{"formula": "monoclinic HfO2", "sg": "P21/c", "case": "La on Hf's site next to Zr on Hf's site, charge +2, spin 3/2, about C1 symmetry, nucleus: O with 1 O at 2.10 Å and 4 Hf at 2.20 to 2.45 Å, 8.04 Å from the atom with the most spin", "xc": "hybrid DFT (HSE06)", "smallest-magnitude principal value of the ¹⁷O hyperfine tensor [MHz]": -0.55, "¹⁷O A-tensor eigenvalue of intermediate magnitude [MHz]": -0.86, "oxygen-17 hyperfine interaction tensor eigenvalue farthest from zero [MHz]": -73.7, "A_iso^core(¹⁷O) [MHz]": 20.8}